Computed values

compound	space group	case	method	remark	ionisation energy [eV]
Ag3AuS2(0001) surface	No. 155	5.5 Å film	HSE06@PBE	-	5.90
B2 ClRb(110) surface	-	11.0 Å film	LAK	-	5.87
Br3ClCr4O4	-	2D form	DFT-PBEsol	doubtful	5.13
O5Ta2(010) surface	No. 65	6.6 Å film	DFT-PBE	-	5.62
SbTe4V(100) surface	No. 31	3.6 Å film	DFT-PBEsol	-	5.02
Al5GaN6(10-10) surface	No. 157	9.4 Å film	PBE+D3	-	5.87
Sb2SnTe4	-	2D form	DFT (LDA)	-	5.06
As2Be2Ca(11-20) surface	No. 164	3.9 Å film	DFT-PBEsol	-	4.54
MgZn2O3	P3m1	(11-20) surface, 8.2 Å film	HSEsol	-	6.73
beta-N4Si3(0001) surface	-	4.4 Å film	HSE06@PBE	-	6.74
As2In4NP(11-20) surface	No. 160	6.1 Å film	DFT-r2SCAN	-	5.20
CdZnSe2	P3m1	(11-20) surface, 12.4 Å film	PBEsol+D3(BJ)	-	5.70
N2ScY	-	(11-20)-oriented film, about 8 Å thick, with Ga for the outermost Sc	DFT-PBEsol	-	3.49
MgCd3S2Se2	Cm	(010) surface, 6.3 Å film	DFT-PBE	-	5.84
α-quartz GeO2(0001) surface	No. 154	9.5 Å film	PBE+D3	-	8.18
alpha-Ga2O3(0001) surface	No. 167	11.2 Å film	DFT (LDA)	-	7.20
AsO4P	-	2D form	DFT-PBE	-	8.64
CsCrS2	R-3m	(11-20) surface, 5.5 Å film	DFT-r2SCAN	-	3.10
ordered In0.5Ga0.5N(110) surface	No. 122	3.4 Å film	DFT-PBEsol	-	5.54
Mo3S4Se2	-	neutral S(Se) center in a sheet, 36-atom cell	RPBE	doubtful	5.57
Al2PAs	P3m1	(11-20) surface, 11.9 Å film	DFT-r2SCAN	-	5.77
beta-TeO2	Pbca	sheet, 2 layers	revPBE+D3(BJ)	-	5.78
Al2As2InSb(100) surface	No. 44	10.5 Å film	DFT (LDA)	-	5.01
GeSb2SnTe5(010) surface	No. 8	12.4 Å film	DFT-PBE	-	4.54